First-principles data

| Crystal | Symmetry | Method | Remark | Formation energy referenced to the Imm2 phases of Cs₂SnBr₂I₄ and Rb₂SnBr₂I₄ [meV atom⁻¹] |
|---|---|---|---|---|
| CsRbSnBr2I4 | Cm | DFT (PBE) | doubtful: the cell and its end members may not have kept one structure | -2.528 |